1. an adatom of Zr on free-standing monolayer 2H-MoTe2: r2SCAN+rVV10 (remark: the same atoms are lower as another defect; such values missed their lab check) transition level above valence band (+2/+1) -0.04 eV, transition level below conduction band (+2/+1) 1.21 eV, transition level relative to the vacuum level (+2/+1) -5.11 eV, transition level above valence band (+1/0) 0.77 eV, transition level below conduction band (+1/0) 0.40 eV, transition level relative to the vacuum level (+1/0) -4.30 eV
2. additional S atom in a-TaN, mean over cells: r2SCAN (remark: not checked against measurements; the glass itself settled at a site, which makes this unsure; the glass itself settled at a saddle, which makes this unsure; a most stable site has a host atom moved to another place, and a lower one may have been missed; one hop may have a higher saddle; leaves out a cell with no converged saddle; a learned potential made the glass) zero-point correction to the activation energy of diffusion 0.00 eV
3. Ta(NtBu)(NEt2)3 adsorbed on bare Pd(111), coverage 0.61 per nm², intact: rev-vdW-DF2 shortest bond from adsorbate Ta to surface Pd 2.79 Å
4. reaction Al(N(CH3)2)3* → Al(N(CH3)2)2* + N(CH3)2* on Al-terminated RuAl(100) precovered with 14.9 Al per nm², 1.61 nm² cell: RPBE//rev-vdW-DF2 (remark: the surface itself rearranges; the layer is metastable) activation barrier from the adsorbed reactant 0.83 eV
5. In-Zn-O in the amorphous phase (In:Zn at. ratio 2:1), O atom (bonded to 4 In; 2.44 Å from the defect) at an O vacancy holding one H (charge +1; as H on metal; the missing O was bonded to 3 In and 1 Zn; nearest metals In at 2.1 Å, Zn at 2.4 Å, In at 2.6 Å, In at 2.7 Å and In at 3.0 Å): r2SCAN (remark: such values missed their lab check; a learned potential made the glass; includes a lasting rearrangement of the glass) quadrupole coupling C_Q of ¹⁷O -1.17 MHz, field-gradient asymmetry η 0.56
6. gas-phase formation of ReHF₅ and SiHCl₂F from ReF₆ and SiH₂Cl₂ via ligand exchange: transition-state theory with Eckart tunneling on r2SCAN-D4//ωB97X-D3(BJ) (remark: not checked against measurements; strong spin-orbit coupling is left out) log10 of the rate constant in cm³ molecule⁻¹ s⁻¹ (100 °C, high-pressure limit) -25.0, log10 of the rate constant in cm³ molecule⁻¹ s⁻¹ (200 °C, high-pressure limit) -22.8, log10 of the rate constant in cm³ molecule⁻¹ s⁻¹ (300 °C, high-pressure limit) -21.4, log10 of the rate constant in cm³ molecule⁻¹ s⁻¹ (400 °C, high-pressure limit) -20.4
7. hexagonal BN, N–Be complex (N_B–Be_B), at the measured lattice, charge 0, spin 1/2, about Cs symmetry, nucleus: B with 3 N at 1.43 to 1.46 Å, 2.48 Å from the atom with the most spin: PBEsol on HSE06 geometries isotropic ¹¹B hyperfine coupling a -2.62 MHz, axial ¹¹B hyperfine coupling b (A∥ = a + 2b) -1.86 MHz, quadrupole coupling eQVzz/h of ¹¹B 3.05 MHz, net spin on the atom (in its Voronoi cell) 0.040 electrons
8. Cl elimination from cyclo[CH(SiCl₂)CHCHCHCH]* to cyclo[CH(SiCl)CHCHCHCH]* + Cl* on HfSi(210) with Si termination (axes b < c < a): harmonic transition-state theory on RPBE//rev-vdW-DF2 log10 of the forward rate constant in s⁻¹ (200 °C) 12.3, log10 of the forward rate constant in s⁻¹ (300 °C) 12.4, log10 of the forward rate constant in s⁻¹ (400 °C) 12.5, log10 of the backward rate constant in s⁻¹ (300 °C, per site at unit coverages) 7.4
9. ScAl7N8 in Cm, Re on Al's site, an ordered alloy, on the 2a site with 4 N neighbours at a mean 1.91 Å: DD-RSH-CAM (remark: spin-orbit coupling matters here, and is left out; less sure for a partly filled d or f shell) transition level above valence band (+3/+2) 1.26 eV, transition level below conduction band (+3/+2) 4.75 eV, transition level above valence band (+2/+1) 2.79 eV, transition level below conduction band (+2/+1) 3.22 eV, transition level above valence band (+1/0) 3.84 eV, transition level below conduction band (+1/0) 2.16 eV
10. In-Ga-Zn oxide (amorphous, 1:1:2 metal atomic ratio), 12 non-hydroxyl O atoms (those within 4 Å of the defect) at interstitial H (charge -1; as a hydroxyl; nearest metals Zn at 2.5 Å, Zn at 2.5 Å, Zn at 2.7 Å, Ga at 2.8 Å and In at 3.1 Å): r2SCAN (remark: not checked against measurements; a learned potential made the glass; it may ionize in a larger cell; metals trap two of the electrons, and in HSE06 such forms are almost never as stable as charge +1; includes a lasting rearrangement of the glass; without the cell's charged background, about 0.2 eV higher per unit of positive charge) mean initial-state O 1s binding-energy shift (relative to the same atoms without the defect) -0.19 eV
11. rutile TiO2 in P42/mnm, Mn on Ti's site, charge -1, spin 2, about D2h symmetry: r2SCAN on HSE06 geometries net spin on all the Mn atoms 3.62 electrons, net spin on all the O atoms 0.10 electrons, net spin on all the Ti atoms 0.27 electrons
12. homogeneous gas-phase protolytic reaction between YCl₃ and HI producing YCl₂I and HCl: collision-limit rate theory on r2SCAN-D4//ωB97X-D3(BJ) (remark: the same calculation in ωB97M-V missed its lab check on rates; no saddle was found, and the real rate may be far lower) log10 of an upper bound on the rate constant in cm³ molecule⁻¹ s⁻¹ (100 °C, high-pressure limit) -10.5, log10 of an upper bound on the rate constant in cm³ molecule⁻¹ s⁻¹ (200 °C, high-pressure limit) -10.2, log10 of an upper bound on the rate constant in cm³ molecule⁻¹ s⁻¹ (300 °C, high-pressure limit) -10.1, log10 of an upper bound on the rate constant in cm³ molecule⁻¹ s⁻¹ (400 °C, high-pressure limit) -9.9
13. 2H-MoS₂, Se–C complex (Se_S–C_S), 2H polytype, at the measured lattice, charge 0, C3v symmetry, local vibrational mode: the 3rd highest of 3, mostly of atoms other than the defect's C, 2-fold degenerate, in a phonon gap: r2SCAN share of the mode's kinetic energy (on a nearby Se) 0.14, share of the mode's kinetic energy (on a Mo 2.01 Å from the defect's C, the higher in share of 2 such) 0.13, share of the mode's kinetic energy (on a Mo 2.02 Å from the defect's C) 0.13, share of the mode's kinetic energy (on a Mo 2.01 Å from the defect's C, the lower in share of 2 such) 0.12, share of the mode's kinetic energy (on the defect's C) 0.02
14. a single Al adatom on Al(111) with Cr in a quarter of its top layer: transition-state theory on PBEsol (remark: not checked against measurements; the added element's arrangement is assumed) rate per path of hopping in the easiest direction (25 °C) 1.2e+07 s⁻¹, rate per path of hopping in the easiest direction (100 °C) 1.2e+08 s⁻¹, rate per path of hopping in the easiest direction (250 °C) 1.5e+09 s⁻¹, rate per path of hopping in the easiest direction (400 °C) 6.3e+09 s⁻¹
15. wurtzite AlN in P6₃mc, S–S complex (S_N–S_N), charge -1, spin 1/2, about Cs symmetry, nucleus: S with 4 Al at 2.21 to 2.37 Å, part of the defect, 3.35 Å from the atom with the most spin: r2SCAN on HSE06 geometries quadrupole coupling eQVzz/h of ³³S 2.94 MHz, net spin on the atom (in its Voronoi cell) 0.000 electrons
16. the aqueous cleavage of the Si-O bond of Si(OH)2-O in the ring Si(OH)2O(SiH2O)4 (a cluster model of SiO2) by HF2⁻ with NH4⁺, 3 further explicit waters, etchant at 1 mol/L, its parts already together, associative path: ωB97M-V/C-PCM//B3LYP-D4 (remark: this method missed its lab check; the change with temperature is unreliable) log10 of the Eyring rate per bond in s⁻¹ (80 °C, 1 mol/L of preassociated etchant) 4.8
17. clean (10-10) surface of GaN, C atom (in CH3; bonded to 3 H, and to Ga of the surface) of reacted AlMe2Cl (split into CH3AlCl (on Ga and N) and CH3 (on Ga)), coverage 1.01 per nm²: PBEsol ΔSCF on r2SCAN+rVV10 geometries (remark: its lab check passed, but had no case like this; other products may be lower) core-level C 1s binding energy (from the vacuum level of the adsorbate-free surface, calibrated to one measured line) 288.21 eV
18. gas-phase ligand exchange Ir(acac)(cod) + SiH3N(CH3)2 → Ir(N(CH3)2)(cod) + SiH3OC(CH3)(CHC(CH3)(O)), acac: acetylacetonate, cod: 1,5-cyclooctadiene: ωB97X-D3(BJ) reaction entropy at 298 K and 1 bar 17.4 J/(mol K), zero-point contribution to the reaction enthalpy -3.1 kJ/mol
19. In-Ga-Zn oxide (amorphous, 1:3:6 metal atomic ratio), O atom (bonded to 2 In and 2 Zn; 2.92 Å from the defect) at an O vacancy holding two H (charge +2; as one H on metal and a hydroxyl; the missing O was bonded to 3 In and 1 Zn; nearest metals In at 2.2 Å, In at 2.4 Å, Zn at 2.5 Å, In at 3.1 Å and In at 3.2 Å): r2SCAN (remark: such values missed their lab check; a learned potential made the glass) quadrupole coupling C_Q of ¹⁷O -2.64 MHz, field-gradient asymmetry η 0.26
20. In-Ga-Zn oxide (amorphous, 2:3:1 metal atomic ratio), Zn atom (bonded to 5 O; 3.46 Å from the defect) at an O vacancy (charge 0; the missing O was bonded to 1 In and 2 Ga; nearest metals Ga at 1.7 Å, Ga at 1.8 Å, In at 2.6 Å, In at 3.2 Å and Zn at 3.5 Å): r2SCAN (remark: such values missed their lab check; a learned potential made the glass) quadrupole coupling C_Q of ⁶⁷Zn -23.9 MHz, field-gradient asymmetry η 0.28
21. [Zn(C₂H₂N₃)(C₂H₃N₃)(H₂O)₄]⁺(aq), octahedral, singlet, ligand bound by 2 ring N, protonated at ring N; ligand, in any protonation state: 1,2,4-triazole: ωB97M-V/SMD//B3LYP-D4 with no outer waters intrinsic atomic orbital charge on Zn 1.55 e, intrinsic atomic orbital charge on the C2H3N3 ligand 0.15 e, intrinsic atomic orbital charge on the C2H2N3 ligand -0.79 e, mean intrinsic atomic orbital charge per water ligand 0.03 e, intrinsic atomic orbital charge on the most positive H 0.429 e
22. In-Ga-Zn oxide (amorphous, 1:1:4 metal atomic ratio), O atom (neighbours Zn at 1.97 Å (which has 4 O), Zn at 1.98 Å (5 O), In at 2.10 Å (6 O), In at 2.27 Å (5 O)), defect-free, quenched sample 6, 1 eV broadening, energy scale calibrated to ZnO's measured peak: r2SCAN with half a core hole (remark: such values missed their lab check; a learned potential made the glass) onset of the O K-edge absorption (where the cross-section reaches 0.25 Mb) 531.35 eV, centroid of the O K-edge absorption (over 528 to 548 eV) 538.81 eV, peak energy of the O K-edge absorption (1st of 3 peaks) 532.9 eV, peak energy of the O K-edge absorption (2nd of 3 peaks) 537.5 eV, peak energy of the O K-edge absorption (3rd of 3 peaks) 539.1 eV
23. dissociation of adsorbed MoCl₄ into adsorbed MoCl₃ and Cl on CO-precovered Mo(110) (10.7 CO per nm²), 1.12 nm² cell: harmonic transition-state theory on r2SCAN+rVV10//rev-vdW-DF2 (remark: the same calculation in rev-vdW-DF2 missed its lab check on clean surfaces' barriers; the saddle has no imaginary mode on a rigid slab; may be too fast, as any rise to the separated fragments isn't counted) log10 of the reaction probability per collision from the gas (300 °C, if the layer doesn't block it) 0.0
24. NiSi in Pnma, P migration by the interstitial mechanism, at rest P takes a site of Si and pushes that atom out, at the highest saddle for diffusion within the (001) plane, P next to 4 Ni and 2 Si, host Ni displaced off the lattice sites: r2SCAN (remark: rough, from a coarse k-mesh) relaxation volume 20.6 Å³